First-principles data

KCr2O4 [P21/m]
functional: GGA-PBE
density ρ: 3.62 g/cm^3
energy relative to the most stable decomposition products: 7 meV/atom
E_coh per atom: 5.04 eV per atom
N(EF): 0.78 per eV per atom